DFT results

Compound; Case; Theory; Remark; Result
wet-etch step cleaving the Ge-H bond of GeH2(SiH3)-H (SiGe cluster model) with OH⁻ and N(CH3)4⁺ in water; explicit solvation by 3 extra waters, 1 molar etchant in preassociated form, direct channel, not via an adduct; r²SCAN-D4/SMD//B3LYP-D4; "this method missed its lab check; the change with temperature is unreliable; rough, as its top isn't a saddle; ωB97M-V's barriers for Ge and SiGe are far above those from measured etch rates"; decadic logarithm of the Eyring–Polanyi rate per bond in s⁻¹ at 80 °C with the pre-formed etchant complex at 1 mol dm⁻³ -6.4
aqueous cleavage of the Si-O bond of Si((CH2)3NH2)(OH)2-OSiH3 (a cluster model of a low-k film or a silane's monolayer) by water (helped by H3PO4); microsolvated by 3 extra waters, 1 mol/L etchant, associative route; PBE0-D3(BJ)/SMD//B3LYP-D4; "this method missed its lab check; the change with temperature is unreliable"; "log10 of the per-bond transition state theory rate in s⁻¹ at 80 °C in 1 M etchant 2.1; log10 of the per-bond transition state theory rate in s⁻¹ at 160 °C in 1 M etchant 3.9"
aqueous cleavage of the Si-O bond of SiH(SiH3)2-OH (a cluster model of silicon) by F⁻; microsolvated by 3 extra waters, 1 mol/L etchant, associative route; ωB97M-V/SMD//B3LYP-D4; "this method missed its lab check; the change with temperature is unreliable; rough, as its top isn't a saddle"; log10 of the per-bond transition state theory rate in s⁻¹ at 80 °C in 1 M etchant -1.6
Si(OSiH3)(NH2)2-NHSiH3 + H2F3⁻ reaction in water (Si–N cleavage, silicon oxynitride cluster model); microsolvated by 3 extra waters, 1 mol/L etchant, associative route; PBE0-D3(BJ)/SMD//B3LYP-D4; "this method missed its lab check; the change with temperature is unreliable; probably overstates the barrier, as another protonated group would leave first; ωB97M-V's Si-N barriers are far below those from measured etch rates"; log10 of the per-bond transition state theory rate in s⁻¹ at 80 °C in 1 M etchant 4.3
the aqueous cleavage of the Si-O bond of Si(CH3)F2-OSiH3 (a cluster model of a low-k organosilicate) by F⁻; 3 further explicit waters, etchant at 1 mol/L, associative path; ωB97M-V/C-PCM//B3LYP-D4; "this method missed its lab check; the change with temperature is unreliable; rough, as its top isn't a saddle"; log10 of the per-bond transition state theory rate in s⁻¹ at 80 °C in 1 M etchant 0.0
Ge-Ge bond-breaking step in germanium etching by aqueous F⁻ (cluster model GeH2(GeH3)-GeH3); etchant at 1 mol/L, no additional explicit waters, direct adduct-free path; LC-ωPBE-D3(BJ)/SMD//B3LYP-D4; "this method missed its lab check; the change with temperature is unreliable; rough, as its top isn't a saddle; with so few waters the barrier may be far off; ωB97M-V's barriers for Ge and SiGe are far above those from measured etch rates"; log10 of the per-bond transition state theory rate in s⁻¹ at 80 °C in 1 M etchant -0.2
aqueous oxidation of the Si-Sb bond of SiF3-SbH2 (a cluster model of antimony-doped silicon) by HO2⁻; 3 additional explicit water molecules, 1 M etchant, stepwise oxidation; PBE0-D3(BJ)/SMD//B3LYP-D4; "this method missed its lab check; the change with temperature is unreliable"; log10 of the per-bond transition state theory rate in s⁻¹ at 80 °C in 1 M etchant 8.2
Ge-Ge bond-breaking attack of OH⁻(aq) on the GeH2(GeH3)-GeH3 cluster model of germanium; without additional explicit water molecules, etchant 1 mol L⁻¹, associative route; r²SCAN-D4/SMD//B3LYP-D4; "this method missed its lab check; the change with temperature is unreliable; with so few waters the barrier may be far off; ωB97M-V's barriers for Ge and SiGe are far above those from measured etch rates"; log10 of the per-bond transition state theory rate in s⁻¹ at 80 °C in 1 M etchant 3.6
the aqueous oxidation of the Si-H bond of Si(SiH3)3-H (a cluster model of silicon) by H2O2; 2 further explicit waters, etchant at 1 mol/L, multistep oxidation; LC-ωPBE-D3(BJ)/SMD//B3LYP-D4; "this method missed its lab check; the change with temperature is unreliable"; log10 of the per-bond transition state theory rate in s⁻¹ at 80 °C in 1 M etchant -12.3
wet-etch step in which aqueous OH⁻ breaks the Ge-Si bond of the SiGe cluster model GeH2(SiH3)-SiH3; 6 more waters included explicitly, 1 mol dm⁻³ etchant, proceeds directly with no adduct; LC-ωPBE-D3(BJ)/SMD//B3LYP-D4; "this method missed its lab check; the change with temperature is unreliable; ωB97M-V's barriers for Ge and SiGe are far above those from measured etch rates"; log10 of the per-bond transition state theory rate in s⁻¹ at 80 °C in 1 M etchant -7.8
aqueous Si-Cl bond breaking on post-halogen-etch Si (Si(SiH3)3-Cl cluster) with HF as the attacking species; microsolvated by 2 extra waters, 1 mol/L etchant, associative route; LC-ωPBE-D3(BJ)/SMD//B3LYP-D4; "this method missed its lab check; the change with temperature is unreliable"; log10 of the per-bond transition state theory rate in s⁻¹ at 80 °C in 1 M etchant 1.1
aqueous Al-N scission with HBr as the etching species (AlCl2(H2O)-NH2 cluster for AlN); 3 more waters included explicitly, 1 mol dm⁻³ etchant with its components already associated, metal first takes up the new ligand; PBE0-D3(BJ)/SMD//B3LYP-D4; "this method missed its lab check; the change with temperature is unreliable; the metal has fewer neighbors than in many solids, so may react far more easily than its film; the metal may hold too few waters; ωB97M-V's barriers on metals are below measured ones"; decadic logarithm of the Eyring–Polanyi rate per bond in s⁻¹ at 80 °C with the pre-formed etchant complex at 1 mol dm⁻³ -0.7
Br2-induced oxidation in water of the Cd–Te linkage in a Cd(OH)(H2O)2–TeH cluster representing CdTe; 3 additional explicit water molecules, 1 M etchant, stepwise oxidation; PBE0-D3(BJ)/SMD//B3LYP-D4; "this method missed its lab check; the change with temperature is unreliable; rough, as its top isn't a saddle; the metal has fewer neighbors than in many solids, so may react far more easily than its film; the metal may hold too few waters; ωB97M-V's barriers on metals are below measured ones"; log10 of the per-bond transition state theory rate in s⁻¹ at 80 °C in 1 M etchant 10.3
aqueous reaction in which HO2⁻, keeping its O-O bond, cleaves the Ti-N bond of Ti(OH)3-NHTi(OH)3, modelling the oxidized surface of a nitride of Ti; 3 additional explicit H₂O, etchant at 1 mol L⁻¹, path starting with binding of the new group at the metal center; ωB97M-V/C-PCM//B3LYP-D4; "this method missed its lab check; the change with temperature is unreliable; the metal has fewer neighbors than in many solids, so may react far more easily than its film; the metal may hold too few waters; ωB97M-V's barriers on metals are below measured ones; forms with a further bridge, which can be much lower, were left out"; log10 of the per-bond transition state theory rate in s⁻¹ at 80 °C in 1 M etchant 10.7
wet-etch step in which aqueous NH2O⁻ breaks the Si-H bond of SiGe (modeled as the cluster SiH(GeH3)2-H); microsolvated by 3 extra waters, 1 mol/L etchant, associative route; r²SCAN-D4/SMD//B3LYP-D4; "this method missed its lab check; the change with temperature is unreliable"; log10 of the per-bond transition state theory rate in s⁻¹ at 80 °C in 1 M etchant 1.8
aqueous oxidation of the Si-Si bond of SiF3-SiH2BH3⁻ (a cluster model of boron-doped silicon) by H2O2; 3 additional explicit water molecules, 1 M etchant, stepwise oxidation; PBE0-D3(BJ)/SMD//B3LYP-D4; "this method missed its lab check; the change with temperature is unreliable"; log10 of the per-bond transition state theory rate in s⁻¹ at 80 °C in 1 M etchant 0.1